Computed values

According to PET-MAD-S 1.6 (machine-learned potential), Ca2ZnF6 (P-3m1) has a heat of formation of -3.58 eV atom⁻¹. According to MS0, HgMg3Te4 (P-43m) has a heat of formation of -0.79 eV atom⁻¹. At the LDA level, PbLa2SnO6 (R3) shows a heat of formation of -2.56 eV atom⁻¹. According to r²SCAN, LiBiSSe (R3m) has a heat of formation of -0.84 eV atom⁻¹. At the HSE06 level, K2RuO2F (P-3m1) shows a heat of formation of -1.61 eV atom⁻¹. At the HSE06 level, ScPdAuSn (F-43m) shows a heat of formation of -0.83 eV atom⁻¹. According to LDA, Sc3Pt2Ga (P4/mmm) has a heat of formation of -1.06 eV atom⁻¹. At the TM level, Ca2Rh (I4/mmm) shows a heat of formation of -0.19 eV atom⁻¹. At the PET-OMat-S (machine-learned potential) level, Cs2Na2ZrS3Se (P1) shows a heat of formation of -1.36 eV atom⁻¹. At the RPA@r2SCAN level, Al3Ge (Pm-3m) shows a heat of formation of 0.15 eV atom⁻¹. At the SOGGA level, YLaNi4Ga2 (P-6m2) shows a heat of formation of -0.53 eV atom⁻¹. At the HSE06 level, MgLa2Zn (P4/mmm) shows a heat of formation of -0.26 eV atom⁻¹. According to AM05, NaAgHgGeSSe3 (P1) has a heat of formation of -0.37 eV atom⁻¹. According to r²SCAN, NiSnSb (Pmn2_1) has a heat of formation of -0.14 eV atom⁻¹. According to HSE06+D3(BJ), Sr2KTl3O4 (Cm) has a heat of formation of -1.64 eV atom⁻¹. According to optB88-vdW, IrCuAl2 (Fm-3m) has a heat of formation of -0.63 eV atom⁻¹. According to PBEsol, Ni5Au (P4/mmm) has a heat of formation of 0.09 eV atom⁻¹. According to r2SCAN+rVV10+SOC, Y2Ga (I4/mcm) has a heat of formation of -0.48 eV atom⁻¹. According to vdW-DF-C09, Ga7P2AsSb4 (R3m) (remark: doubtful: it includes the strain energy of another functional's geometry) has a heat of formation of -0.16 eV atom⁻¹. At the r²SCAN level, La2PtPdP2 (P-6m2) shows a heat of formation of -1.50 eV atom⁻¹. According to r²SCAN, MgScZr (I4mm) has a heat of formation of -0.05 eV atom⁻¹. At the SevenNet-0 (machine-learned potential) level, DyTi2Co2 (I4/mmm) (remark: doubtful: it relaxed to a cell whose proportions differ from the given one's by over 8%) shows a heat of formation of -0.35 eV atom⁻¹. According to vdW-DF2, ZnLa3O (Pm-3m) has a heat of formation of -1.42 eV atom⁻¹. At the HSE06 level, Ti2NbIr (P4_2/mmc) (remark: doubtful: it includes the strain energy of another functional's geometry) shows a heat of formation of -0.62 eV atom⁻¹. At the r2SCAN+D3(BJ) level, Mo2SSe2Te (R3m) shows a heat of formation of -0.68 eV atom⁻¹. According to r²SCAN, In5GaP2Sb4 (Cm) has a heat of formation of -0.25 eV atom⁻¹. According to optB88-vdW, Cs4TlI3Cl2 (P1) (remark: doubtful: it includes the strain energy of another functional's geometry) has a heat of formation of -1.80 eV atom⁻¹. According to RPA@r2SCAN, Sn2HgO2Cl2 (C2/m) has a heat of formation of -1.04 eV atom⁻¹. At the SOGGA level, Nb2VB4 (Immm) shows a heat of formation of -0.83 eV atom⁻¹. According to r²SCAN, Cu4SiGeSe6 (Cm) has a heat of formation of -0.32 eV atom⁻¹. According to HSE06, YRhPtPd (Pmmm) has a heat of formation of -0.90 eV atom⁻¹. At the PBEsol level, Cu2CdSiTeS3 (Cm) shows a heat of formation of -0.42 eV atom⁻¹.